Computed values

When a surface Zr atom (bonded to 6 O, and to O of the adsorbate; 1.2 Å below the adsorbate-free surface's top heavy atom) beside intact adsorbed Hf(MeCp)2Me(OMe) on hydroxylated monoclinic ZrO2(-111) surface (4.5 bridging OH/nm²) (θ = 0.75 nm⁻²) is calculated with r2SCAN+rVV10, the minimum bond distance r_min(Zr–O) is 2.12 Å, the Zr-O bond length (max) is 2.22 Å and the zirconium–oxygen bond distance to the adsorbate is 2.24 Å.